Simulation summary

Calculations on the (012) facet of perovskite CaNbO3 with DFT-r2SCAN (remark: perhaps lowered by a distortion) yield a surface energy of 1.3 J m⁻².